| Compound | Space group | Case | Method | Remark | Oxygen-17 hyperfine interaction tensor eigenvalue closest to zero [MHz] | ¹⁷O A-tensor eigenvalue of intermediate magnitude [MHz] | Largest-magnitude principal value of the ¹⁷O hyperfine tensor [MHz] | Core contribution to the ¹⁷O Fermi contact term [MHz] |
|---|---|---|---|---|---|---|---|---|
| HfO2 | Pca21 | W on Hf's site, charge -1, spin 3/2, about C1 symmetry, nucleus: O with 3 Hf at 2.03 to 2.12 Å, 2.79 Å from the atom with the most spin | HSE06 | the electron may be partly the host's own | -9.40 | -9.47 | -12.7 | 0.55 |